Computed values

cubic perovskite BaNbO3 (Pm-3m) by DFT (r2SCAN) → D_calc 6.702 g/cm3, mean nearest-neighbour (NN) spacing 2.220 Å, cell parameter a 4.100 Å, mean distance d_avg of the 6 nearest atoms from the Nb site 2.050 Å; vs expt.: a = 4.093 Å (perovskite, second of two samples, powder diffraction)
CsVTe3 (C222_1) by hybrid DFT (HSE06) → lowest Γ-point phonon frequency excluding acoustic modes (imaginary reported as negative) 25.85 cm^-1
InGa5Te3Se3 (Cm) by rVV10 → volume per atom 29 Å³ per atom
ScAgAlSn (Pmmm) by hybrid DFT (HSE06) → heat of formation -0.4 eV atom⁻¹
Cu2Ga2STe3 (C2) by N12 → lowest Γ-point phonon frequency excluding acoustic modes (imaginary reported as negative) 59.92 cm^-1
α-calcium fluoride, (110) plane strained biaxially by +2% by N12 → calculated band gap 7.8 eV; vs expt.: unstrained CaF2 (Fm-3m): band gap = 12.0 eV (298 K)
inverse Heusler Fe2CoGa by DFT-PBEsol (remark: without LO-TO splitting) → highest-frequency Γ mode without LO–TO splitting 272 cm^-1
Hf2TaTiN2 (Amm2), cell parameters taken from Hf2ZrTiN2 by DFT (r2SCAN) → mean nearest-neighbour (NN) spacing 2.178 Å, mean distance d_avg of the 3 nearest atoms from the Ta site 2.223 Å
Sr2MnO3 (Immm) by hybrid DFT (HSE06) → bulk modulus K 97 GPa
Cu2CoCrO4 (C2/m), under biaxial strain of +2.4% in the (001) plane, other dimensions fixed by DFT-PBEsol → mean nearest-neighbour (NN) spacing 1.874 Å, shortest O nearest-neighbour distance 1.842 Å, maximum first-shell O–neighbour separation r_max 1.988 Å
In4BAs5 (R3m), cell parameters taken from Ga4BAs5 by hybrid DFT (HSE06) → calculated band gap 0.0 eV
Mg2PdO4 (Cmmm) by SevenNet-l3i5 (machine-learned potential) → lowest Γ-point phonon frequency excluding acoustic modes (imaginary reported as negative) 135.2 cm^-1
Ba3Y (Cmmm) by DFT (r2SCAN) → density of states within about 0.2 eV of the Fermi energy 1.238 states/eV per atom, mean Fermi velocity ⟨vF⟩ 2.535 10⁵ m/s, Drude plasma energy ħω_p averaged over directions 2.216 eV, bulk resistivity × MFP, directional mean 33.06 10⁻¹⁶ Ω m²
Sn2Ge4Se2TeS3 (Cm) by DFT-PBEsol → volume per atom 23 Å³ per atom
scandium dioxide (C2/m), -1.5% uniaxial strain parallel to [100] by DFT (r2SCAN) (remark: without LO-TO splitting) → highest-frequency Γ mode without LO–TO splitting 969 cm^-1
HgBe4SSe4 (R3m) by PET-OMAD-S (machine-learned potential) → polycrystalline shear modulus in the Voigt-Reuss-Hill approximation 36.36 GPa, Hill-averaged Young's modulus 92.70 GPa, C11 113.1 GPa, C12 38.04 GPa, C13 40.86 GPa, C33 160.3 GPa
WMo2Ta (P4/mmm) by PET-OMAD-S (machine-learned potential) (remark: without LO-TO splitting) → highest-frequency Γ mode without LO–TO splitting 255 cm^-1
Zn2N (Pnnm) by hybrid DFT (HSE06) (remark: without LO-TO splitting) → highest-frequency Γ mode without LO–TO splitting 402 cm^-1
ordered Cd0.75Hg0.25Te (R3m) by evGW0@r2SCAN → calculated min. direct gap 0.942 eV; vs expt.: Cd0.75Hg0.25Te (alloy, F-43m): optical gap = 1.03 eV (film, electrodeposited, annealed at 300 C, optical absorption)
VMnGa (I4mm) by PET-OMat-S (machine-learned potential) (remark: without LO-TO splitting) → highest-frequency Γ mode without LO–TO splitting 312 cm^-1
Zr3Ti3Ge2Si (P-62m) by DFT (r2SCAN) → cell parameter a 7.044 Å, c 3.759 Å, D_calc 6.071 g/cm3, mean nearest-neighbour (NN) spacing 2.681 Å, average distance d_avg from Ti to the 12 nearest atoms 2.927 Å
Zn2Ga2Sn2Sb5P (C2) by DFT (LDA) → density of states within about 0.4 eV of the Fermi energy 0.141 states/eV per atom
SrAg2PtGe (I4mm) by DFT-PBEsol → bulk resistivity at room temperature 21 μΩ·cm
gallium monoxide (Immm) by PBEsol+D3 → volume per atom 13 Å³ per atom